Simulation summary

compound; case; method; remark; tail tilt ⟨θ⟩ from the surface normal [degrees]
adsorbate-free monoclinic HfO2(001) surface; ordered monolayer of the alcohol C4H10O (R-OH → RO* + H*, R = butyl, H* on a surface anion), packing density 2.53 molecules/nm², 2 per supercell; rev-vdW-DF2; "this kind of calculation missed its lab check; such tilts were far too large"; 50.5